Calculated properties

* Ca4Cu5O10 (Cmme): r2SCAN+U net magnetic moment μ 0.00 μB per atom
* KNa3InGa3BiSb15 (Pm): r2SCAN+rVV10 volume 31.4 Å³ per atom